Task: estimate the PET-OMat-S (machine-learned potential) result for the (100) surface plane of Cu5Pt2Ge (Pbam) (t_film = 10.5 Å).
Answer: surface energy per unit area 1.60 J m⁻²

Task: estimate the r2SCAN+D4 result for the (010) surface of Ca5MgS6 (C2/m) (17.7 Å film).
Answer: surface energy per unit area 1.07 J m⁻²